- ScNbSi4 (space group I4/mmm), W substituting for Nb, 1 in 4: PBE (remark: doubtful: it includes the strain energy of another functional's geometry) substitution energy 1.57 eV
- B2 YZn, Cu dopant on a Zn site, site fraction 1/16: optB88-vdW (remark: doubtful: it includes the strain energy of another functional's geometry) substitution energy 0.19 eV
- Al4Te2SeS (space group P3m1, #156), Zn dopant on an Al site (site 2 of 4), site fraction 1/16: PBEsol+D3 (remark: doubtful: it includes the strain energy of another functional's geometry) substitution energy 0.83 eV
- Ga5Al3N8 (space group P3m1, #156), Si dopant on a Ga site (site 2 of 5), site fraction 1/15: PET-OMat-S (machine-learned potential) substitution energy -0.96 eV
- Ti2MnCo (space group Fm-3m), W substituting for Ti, 1 in 16: PBEsol substitution energy 1.00 eV
- MgZnO2 (space group R-3m, #166), Ga dopant on a Zn site, site fraction 1/7: MACE-MPA-0 (machine-learned potential) substitution energy 0.51 eV
- LiPtGa2 (space group Fm-3m, #225), Sn dopant on a Ga site, site fraction 1/16: AM05 (remark: doubtful: it includes the strain energy of another functional's geometry) substitution energy 0.59 eV
- β-Si3N4 (space group P63/m), Sb substituting for Si, 1 in 12: PET-OMat-S+D3(BJ) (machine-learned potential) substitution energy 6.42 eV
- SnSi3 (space group R3m, #160), Ga dopant on a Si site (next to 3 Si and 1 Sn), biaxial ε_∥ = +3% in (0001) ({111} in cubic indices), 1/21 substitution: MACE-MPA-0 (machine-learned potential) substitution energy -0.09 eV
- vacancy-ordered double perovskite cesium zirconium iodide, Ti dopant on a Zr site, site fraction 1/4: PBEsol substitution energy 1.13 eV
- GeSi9C4 (space group Cm), P substituting for Si (site 4 of 9), 1 in 18: PBEsol (remark: doubtful: it relaxed to a cell whose proportions differ from the given one's by over 8%) substitution energy -0.01 eV
- GeSi3O8 (space group P2/m), B substituting for Si (site 1 of 2), 1 in 12: PET-OMat-S (machine-learned potential) substitution energy 4.84 eV
- zinc-blende SiGe, Mn dopant on a Si site, site fraction 1/27: PBE (remark: doubtful) substitution energy 1.45 eV
- Th2N2BrCl (space group P21/m, #11), Se dopant on a Br site, site fraction 1/4: PBEsol substitution energy 2.09 eV
- SnPt3S2Se6 (space group P3m1, #156), P dopant on a Se site (site 6 of 6), site fraction 1/24: PBE+D3(BJ) substitution energy 0.42 eV
- InGaAlAs3 (space group Cm, #8), Pb dopant on a Ga site (site 2 of 2), site fraction 1/6: SevenNet-l3i5 (machine-learned potential) substitution energy 1.02 eV
- ZrSSe (space group Imma, #74), P dopant on a Se site, site fraction 1/8: MACE-MPA-0 (machine-learned potential) substitution energy 1.72 eV
- TiCoGa5 (space group P4/mmm, #123), Zr dopant on a Ti site, site fraction 1/4: LDA (remark: doubtful: it includes the strain energy of another functional's geometry) substitution energy -0.52 eV
- α-germanium nitride, O dopant on a N site (site 3 of 4), site fraction 1/16: PBEsol substitution energy -0.45 eV
- Ta2Nb3N5 (space group P-6m2, #187), Hf dopant on a Ta site, site fraction 1/8: PBE substitution energy -0.16 eV
- Ge2SiN4 (space group Imma, #74), Ga dopant on a Si site, site fraction 1/4: PBEsol substitution energy 3.57 eV
- Sn2CSi (space group P-4m2, #115), Bi dopant on a Sn site, site fraction 1/16: PET-MAD-S 1.6 (machine-learned potential) substitution energy 1.08 eV
- TaNbCo6 (space group P4/mmm), Mo substituting for Ta, 1 in 4: PBEsol substitution energy 0.76 eV
- SnGeS3Se (space group P1, #1), Cl dopant on a S site (site 1 of 3), site fraction 1/18: PBEsol substitution energy 0.11 eV